compound	symmetry	case	functional	result
cubic ordered Hg0.25Cd0.75S	P-43m	-	r2SCAN+rVV10	field gradient Vzz (Hg) 0.00 ×10²¹ V/m²; field gradient Vzz (Cd) -0.43 ×10²¹ V/m²; field gradient's asymmetry (Cd) 0.00; field gradient Vzz (S) 2.56 ×10²¹ V/m²; field gradient's asymmetry (S) 0.00; quadrupole coupling size (S) 4.29 MHz
tetragonal CaCoF4	I41/a	-	r2SCAN+U	field gradient Vzz (Ca) -0.29 ×10²¹ V/m²; field gradient's asymmetry (Ca) 0.00; quadrupole coupling size (Ca) 0.285 MHz; highest NQR line (Ca) 0.061 MHz; field gradient Vzz (Co) 2.07 ×10²¹ V/m²; field gradient's asymmetry (Co) 0.00
tetragonal CaLa2Ir2	P4/mbm	-	DFT (r2SCAN)	nearest neighbours (La–Ir) 3.02 Å; nearest neighbours (Ca–Ir) 3.07 Å
orthorhombic Mg2AgAl	Pmmm	-	DFT (r2SCAN)	plasma frequency 7.67 eV; rms Fermi velocity 11.5 ×10⁵ m/s; resistivity times mean free path 10.0 ×10⁻¹⁶ Ω m²; lowest plasma frequency 7.23 eV; highest plasma frequency 8.46 eV; resistivity times mean free path along best axis 8.34 ×10⁻¹⁶ Ω m²
KIrIO6	P312	-	DFT (r2SCAN)	electron effective mass 7.40 electron masses
orthorhombic YCoAl4	Cmcm	-	DFT (r2SCAN)	states at the Fermi level per eV per atom of its element (Y 4d) 0.40; states at the Fermi level per eV per atom of its element (Co 3d) 0.55; states at the Fermi level per eV per atom of its element (Al 3p) 0.19
tetragonal FeSbO4	I-4m2	-	r2SCAN+U	distance to the next valence band of its spin 0.03 eV
orthorhombic IrPSe	Pbca	-	DFT (r2SCAN)	formation energy -0.74 eV per atom
cubic ordered Sr0.75Ca0.25O	Pm-3m	-	GW (G0W0@r2SCAN)	calculated least direct gap 5.80 eV; quasiparticle weight at valence top 0.77; quasiparticle weight at conduction bottom 0.85; calculated band gap with spin-orbit coupling 5.78 eV; calculated least direct gap with spin-orbit coupling 5.78 eV
cubic YCuZnAl	F-43m	-	DFT (r2SCAN)	formation energy -0.37 eV per atom
rhombohedral K2Ac2IrO7	R-3c	-	DFT (r2SCAN)	formation energy -2.33 eV per atom
Zr2NiPdCu2Ga2	P-4m2	-	DFT (r2SCAN)	mean Bader charge (Zr) 1.56 e; mean Bader charge (Ni) -0.84 e; mean Bader charge (Pd) -1.10 e; mean Bader charge (Cu) -0.48 e; mean Bader charge (Ga) -0.11 e
TiPt2Zn2	C2/m	-	DFT (r2SCAN)	unscreened plasma energy of free electrons 4.00 eV; least unscreened plasma energy over polarisations 2.92 eV; lowest plasmon 12.37 eV; sunlight absorbed by an opaque piece 43 %; daylight through a 10 nm film 19 %; width of hyperbolic range 0.00 eV
rhombohedral MnTa3Te8	R3m	-	r2SCAN+rVV10	electrons per atom (filled shells, Te 5p) 4.3; band centre from the Fermi level (filled shells, Te 5p) -2.93 eV
LiCoRhF6	P42nm	-	r2SCAN+U	nearest neighbours (Rh–F) 1.98 Å; nearest neighbours (Li–F) 2.00 Å; nearest neighbours (Co–F) 2.01 Å
orthorhombic Rh2GeSb	Pmc21	-	DFT (r2SCAN)	absorption of a small sphere in water (400 to 700 nm) 11 μm²/μm³; absorption of a small sphere in water (700 to 1350 nm) 3.2 μm²/μm³
trigonal Na2IrN	P-3m1	-	hybrid DFT (HSE06)	calculated band gap 0.00 eV
La14Ru3Pt6	P3m1	99Ru Mössbauer spectrum	DFT (r2SCAN)	mean isomer shift against Ru metal 0.13 mm/s
CoMn2Se4	C2/m	-	DFT (r2SCAN)	resistivity times mean free path along worst axis 27.6 ×10⁻¹⁶ Ω m²; spin polarisation of current 100 %
monoclinic CdAu2F12	C2/c	-	r2SCAN shifted to the HSE06 gap	refractive index at long wavelengths 1.75; electronic permittivity 3.07; refractive index at 589 nm 1.80; birefringence at long wavelengths 0.020; birefringence at 589 nm 0.020; Abbe number 24
NiRu3Al4	Pmmm	-	DFT (r2SCAN)	mean Bader basin volume (Ni) 15.8 Å³; mean Bader basin volume (Ru) 22.4 Å³; mean Bader basin volume (Al) 5.1 Å³
monoclinic BiCrAsO6	C2	-	r2SCAN+U	distance to the next valence band of its spin 0.45 eV
cubic HfMoFe4	F-43m	-	r2SCAN + spin-orbit coupling	orbital moments (spins along a, Hf) -0.011 μB; orbital moments (spins along a, Mo) -0.038 μB; orbital moments (spins along a, Fe) 0.039 μB
orthorhombic Pd5AuIn2	Pbam	-	DFT (r2SCAN)	mean interband ε2 from 800 to 2500 nm 29